DFT results

- YAu₂Tl intermetallic (Fm3̄m): AM05 theoretical band gap 0.0 eV
- Sn₂PbSi (tin lead silicide) (P4̄m2): r²SCAN energy of formation 0.2 eV per atom